Q: What does ωB97X-D3(BJ) give for the reactant complex of the gas-phase oxidative addition CoCp(CO) + CH3CH2I → Co(C2H5)CpI(CO) (triplet)?
A: The C–I separation for the bond that undergoes scission in the reaction is 2.13 Å, the MBO(C–I) for the bond broken during the reaction is 1.02, the Co–C distance (bond formed in the reaction) is 3.75 Å, the Mayer bond order of the Co–C bond formed in the reaction is 0.00, the Co–I distance (bond formed in the reaction) is 2.71 Å and the Mayer bond order of the Co–I bond formed in the reaction is 0.37.